With DFT-PBEsol, we obtain for the band of the rock of CH2 bonded to C and N (mixed with the rock of CH3 bonded to C; 3 modes per cell) at the reacting site after the step Si-H* + Hf(NEtMe)4 → Si-Hf(NEtMe)3* + HNEtMe on H-saturated Si(100)-2×1 (two H per dimer, one on each Si) (A_cell = 1.2 nm²) (remark: not checked against measurements; the product may have lower forms; rough, from few k-points) a sum of the two in-plane components of the infrared intensity per cell of 12 km/mol.
Calculations on the band of the bend of OH bonded to Si (the 2nd highest in wavenumber of 3 such; one mode per cell) at the reacting site after the step Mo(CO)6 → Mo(CO)5* + CO on α-cristobalite SiO2(101) with a single-silanol density of 4.9 nm⁻² (A_cell = 1.6 nm²) with rev-vdW-DF2 (remark: not checked against measurements; the product may have lower forms) yield an infrared intensity per cell for polarization perpendicular to the surface of 25 km/mol.
With DFT-PBEsol, we obtain for the band of the skeletal bend at Al bonded to six O (mixed with the Hf-O stretch of O bonded to two Al and Hf; Al-O stretch of O bonded to two Al and Hf; one mode per cell) at the reacting site after the step O-H* + HfCl4 → O-HfCl3* + HCl on hydroxylated (0001) surface of α-Al2O3 at a bridging OH coverage of 15.3 nm⁻² (A_cell = 1.4 nm²) (remark: not checked against measurements; the product may have lower forms) an infrared intensity per cell for polarization perpendicular to the surface of 100 km/mol.
With HSE06-D3(BJ), we obtain for the band of the N-H stretch of weakly hydrogen-bonded NH bonded to two Si (one mode per cell) at the reacting site before the step N-H* + SiMe3Cl → N-SiMe2Cl* + CH4 on (0001)-oriented β-Si3N4 with 6.0 NH2 and 6.0 NH surface species per nm² (A_cell = 1.5 nm²) (remark: not checked against measurements) an infrared intensity per cell for polarization perpendicular to the surface of 12 km/mol.
Calculations on the band of the skeletal bend at C bonded to Mo and O (mixed with the skeletal bend at Mo bonded to five C and O; skeletal bend at O bonded to C and Hf; the 3rd highest in wavenumber of 3 such; 4 modes per cell) at the reacting site after the step Mo(CO)6 → Mo(CO)5* + CO on OH-covered monoclinic HfO2(-111) (2.3 terminal OH nm⁻², 2.3 bridging OH nm⁻²) (A_cell = 1.3 nm²) with DFT-PBEsol (remark: not checked against measurements; the product may have lower forms; rough, from few k-points) yield a sum of the two in-plane components of the infrared intensity per cell of 110 km/mol.
Calculations on the band of the bend of OH bonded to Ge (2 modes per cell) at the reacting site after the step O-H* + MoO2Cl2 → O-MoO2Cl* + HCl on Ge(100)-(2×1), with one OH and one H on each dimer, and every OH on the same side of the row (1.3 nm² cell) with rev-vdW-DF2 (remark: not checked against measurements; the product may have lower forms) yield an infrared intensity per cell for polarization perpendicular to the surface of 20 km/mol.
Calculations on the band of the Si-H stretch of SiH bonded to two C and Si (2 modes per cell) at the reacting site before the step CH3(g) + H* → CH4(g) (at a surface Si atom) on H-covered 3C-SiC(001)-2×1 (A_cell = 1.5 nm²) with DFT-PBEsol (remark: not checked against measurements) yield an infrared intensity per cell for polarization perpendicular to the surface of 19 km/mol.
Calculations on the band of the O-H stretch of OH bonded to Ga (3 modes per cell) on GaN(0001) with a full mixed monolayer on the first-layer Ga atoms (75% OH, 25% H2O) (A_cell = 1.0 nm²) with DFT-PBEsol (remark: not checked against measurements; the slab has an unscreened polarization field; rough, from few k-points) yield a sum of the two in-plane components of the infrared intensity per cell of 160 km/mol.